DFT results

Task: estimate the r2SCAN+SOC result for Al3CuAg (10-10) [#164] (11.0 Å thick layer) (remark: doubtful: it includes the strain energy of another functional's geometry).
Answer: surface energy σ 1.27 J m-2

Task: estimate the r2SCAN result for AlPtMn (11-20) [#194] (8.6 Å thick layer) (remark: doubtful: it includes the strain energy of another functional's geometry).
Answer: surface energy σ 1.67 J m-2

Q: What does PET-OMat-S (machine-learned potential) give for Ni3Fe2Mn (100) [#129] (7.0 Å thick layer)?
A: The surface energy σ is 2.32 J m-2.

Q: What does HSE06 give for GaZnAu6Ba2 (10-10) [#166] (7.9 Å thick layer) (remark: doubtful: it includes the strain energy of another functional's geometry)?
A: The surface energy σ is 0.60 J m-2.